compound & symmetry & method & remark & ΔH$_{mix}$ relative to Sr$_3$CaO$_4$ (Pm-3m) and Sr$_3$CaS$_4$ (Pm-3m) [meV/atom] \\
\hline
Sr$_3$CaS$_3$O & P4/mmm & SG4 & doubtful: the cell and its end members may not have kept one structure & 159.6 \\